SnGe4Si (space group C2) by PET-OMAD-S (machine-learned potential) => bulk elastic modulus 53 GPa
ScSi2NbO8 (space group I-4m2), -1.2% biaxial strain parallel to (110) by r2SCAN => unit-cell parameter a 6.501 Å, unit cell dimension c 5.850 Å, crystallographic density D_x 4.327 g/cm³, average distance from each atom to its closest neighbor 1.693 Å, distance from scandium to the closest atom in its first coordination shell 2.101 Å, longest Sc–neighbour distance in the first coordination sphere 2.275 Å